Computed values

r2SCAN+rVV10 predicts that the (100) surface of NiPdP4 (P-1) (no spin) has a vacuum work function of 5.29 eV.